Computed values

* SnGe2Si2 (space group C2/m): HSE06 with spin-orbit coupling HSE06 band gap including spin–orbit coupling 0.25 eV, signed inversion gap at the HSE06 level (positive if normal, negative if inverted) 0.41 eV
* Rb₂LiAlAs₂ (space group No. 72): HSE06 with spin-orbit coupling HSE06 band gap including spin–orbit coupling 2.45 eV, signed inversion gap at the HSE06 level (positive if normal, negative if inverted) 2.53 eV
* PbTe (space group No. 194): HSE06 with spin-orbit coupling HSE06 band gap including spin–orbit coupling 0.41 eV, signed inversion gap at the HSE06 level (positive if normal, negative if inverted) 0.41 eV